When a Si dangling bond (Si₂Ge back-bonds) near the interface of SiO<sub>2</sub> with Si<sub>0.75</sub>Ge<sub>0.25</sub>(110) strained to the Si lattice (0.8 Å into the Si0.75Ge0.25 from interface 2, total charge 0, reaction: Si• + H2O → Si-OH + H) is calculated with HISS (remark: one path at one site in one model; the bonds that change differ from those named; the released atom ends up bonded, not free; an end point may not be fully relaxed; not checked against measurements), the reverse barrier is 0.53 eV.
When S-doped AlAs (F-43m, 6.8×10²⁰ cm⁻³, 3.12% of As sites substituted) (periodically repeated neutral dopants, lattice constants fixed at the undoped r2SCAN values, no SOC) is calculated with r²SCAN (remark: not checked against measurements), the band velocity relative to the undoped band's (corrected for the array's band folding, at the Fermi surface) is 0.98, the spectral weight kept by the unfolded band (at the Fermi surface) is 93 %, the share of the band on S (at the Fermi surface) is 3.8 % and the share of the band on the replaced atom before doping (at the Fermi surface) is 1.3 %.
We ran optB88-vdW on rev-vdW-DF2 geometries on an ordered monolayer of the carboxylic acid C5H10O2 (R-COOH → RCOO* + ½ H2, R = butyl) on pristine ZrN(100) (1-molecule cell, 3.18 molecules/nm²) (remark: not checked against measurements; noisy by about 0.05 eV) and found that its work function of the uncoated surface is 2.70 eV.
We ran HISS on the vacancy-H pair (V<sub>Hf</sub>–H<sub>i</sub>) in monoclinic HfO<sub>2</sub> (net magnetization 0 μB (q = -1), 1 μB (q = -2), metastable geometry for q = -2) (remark: one charge is never the lowest (negative U); this method missed its lab check) and found that its transition level above valence band (-1/-2) is 2.59 eV and its transition level below conduction band (-1/-2) is 3.98 eV.
We ran r²SCAN+rVV10 on the band of the O-H stretch of OH bonded to Ga and Mo (one mode per cell) at the reacting site before the step O-H* + O-MoO2Cl* → (O)2MoO2* + HCl (earlier: MoO2Cl2 binds at O-H and loses Cl as HCl) on InGaZnO<sub>4</sub> (amorphous, surface OH: 6.9 nm⁻²) (cell area 1.2 nm²) (remark: such values missed their lab check in r2SCAN+rVV10; one small patch, and a learned potential made the glass) and found that its harmonic wavenumber is 3806 cm-1, its anharmonic wavenumber (Morse estimate) is 3620 cm-1 and its harmonic wavenumber with D in place of H is 2771 cm-1.
We ran HSE on interstitial O near the interface of Hf0.5Zr0.5O2/SiO2 on Si(001) (3.2 Å into the amorphous Hf0.5Zr0.5O2 from interface 3, the second interface of SiO2 with Hf0.5Zr0.5O2, bonded to 1 Hf + 2 Zr at charge -2) (remark: one site in one model) and found that its net spin moment (charge state -2) is 0.00 μB, its length of the O atom's shortest bond, to Zr (charge state -2) is 2.028 Å and its intrinsic atomic orbital (IAO) charge of the O atom (charge state -2) is -0.82 e.
We ran r²SCAN+rVV10 on an isolated Mn adatom on H-terminated 4H-SiC(0001) (one H per topmost Si) (adsorbate–surface reactions permitted) (remark: this method missed its lab check; it reacts with the surface, and a lower structure may well be missing) and found that its binding energy against the free atom (positive if bound) is 0.89 eV.
When Au on Sc's site in ScAl (Pm-3m) (rich limits set by the pure elements or spontaneous vacancies, ignoring other compounds) is calculated with r²SCAN (remark: not checked against measurements), the solution energy (Sc-rich, Au from bulk Au) is 0.41 eV and the solution energy (Al-rich, Au from bulk Au) is -0.58 eV.
When the band of the O-H stretch of hydrogen-bonded OH bonded to Hf and Si (one mode per cell) at the reacting site before the step O-HfCl3* + H2 → O-HfHCl2* + HCl (earlier: HfCl4 binds at O-H and loses Cl as HCl) on α-cristobalite SiO<sub>2</sub>(101) slab bearing 4.9 single silanols (≡Si-OH) per square nanometer of surface (cell area 1.6 nm²) is calculated with GGA-PBEsol (remark: such values missed their lab check in r2SCAN+rVV10), the harmonic wavenumber is 3267 cm-1.
We ran HSE06 on r²SCAN geometries on an O atom (bonded to 2 In and 2 Ga; 2.72 Å from the defect) at an O vacancy (charge 0; the missing O was bonded to 1 In and 2 Ga; nearest metals Ga at 1.6 Å, In at 1.9 Å, Ga at 2.4 Å, Zn at 2.8 Å and In at 3.6 Å) in amorphous In-Ga-Zn oxide (In:Ga:Zn = 1:2:1) (remark: such values missed their lab check; a learned potential made the glass) and found that its quadrupole coupling C_Q of ¹⁷O is -2.14 MHz.
When an O atom (bonded to 1 In, 1 Ga and 1 Zn; to 1 In, 2 Ga and 1 Zn without the defect; 2.76 Å from the defect) at an O vacancy (charge +2; the missing O was bonded to 1 In and 2 Zn; nearest metals Zn at 1.9 Å, Zn at 2.2 Å, Zn at 2.6 Å, In at 3.0 Å and In at 3.4 Å) in amorphous 1:1:4 indium-gallium-zinc oxide is calculated with r²SCAN (remark: such values missed their lab check; a learned potential made the glass), the quadrupole coupling C_Q of ¹⁷O is 4.79 MHz and the field-gradient asymmetry η is 0.25.
When Ni on Hf's site in HfSiO4 (I41/amd) (charge -1, spin 3/2, about Cs symmetry, nucleus: O with 1 Si at 1.63 Å, 1 Ni at 2.10 Å and 1 Hf at 2.21 Å, 2.1 Å from the atom with the most spin, mean of 2 alike) is calculated with r²SCAN on HSE06 geometries (remark: in a test radical the isotropic part was over 25% off the all-electron value), the isotropic ¹⁷O hyperfine coupling a is -29.9 MHz and the axial ¹⁷O hyperfine coupling b (A∥ = a + 2b) is -5.94 MHz.